Computed values

Task: estimate the r2SCAN meta-GGA result for BaBr4H2Sr (P1, no. 1) (P1 ordered phase, 67% dissimilar pairs).
Answer: crystal density 3.977 g/cm^3, average nearest-neighbor distance ⟨d_NN⟩ 2.463 Å, a-axis lattice constant 7.734 Å, b 8.503 Å and cell length c 11.47 Å

Task: estimate the DFT (PBEsol) result for As2CrS4 (P-1, no. 2).
Answer: crystal density 4.145 g/cm^3, average nearest-neighbor distance ⟨d_NN⟩ 2.421 Å, a-axis lattice constant 6.926 Å, b 6.960 Å, cell length c 7.105 Å and As-site bond length averaged over the 9 nearest neighbours 2.846 Å

Q: What does r2SCAN meta-GGA give for Hg6SSeTe4 (P3m1, no. 156)?
A: The crystal density is 7.661 g/cm^3, the average nearest-neighbor distance ⟨d_NN⟩ is 2.750 Å, the a-axis lattice constant is 4.529 Å, the cell length c is 22.27 Å and the Hg-site bond length averaged over the 4 nearest neighbours is 2.780 Å.

Q: What does rVV10 give for C23H12F3NO6Se4 (P-1, no. 2)?
A: The crystal density is 2.257 g/cm^3, the average nearest-neighbor distance ⟨d_NN⟩ is 1.279 Å, the a-axis lattice constant is 8.047 Å, the b is 8.124 Å, the cell length c is 18.28 Å and the Se-site bond length averaged over the 2 nearest neighbours is 1.922 Å.